DFT results

We ran rev-vdW-DF2 on the band of the C-C stretch of CH2 bonded to C and Si (mixed with the C-C stretch of CH3 bonded to C; rock of CH3 bonded to C; one mode per cell) at the reacting site after the step O-H* + O-Si(nPr)Cl2* → (O)2Si(nPr)Cl* + HCl (earlier: Si(nPr)Cl3 binds at O-H and loses Cl as HCl) on amorphous SiO₂ surface with 4.1 OH groups per nm² (slab model with a cell area of 1.5 nm²) (remark: one small patch, and a learned potential made the glass; the product may have lower forms) and found that its mean length of the stretching bonds is 1.539 Å.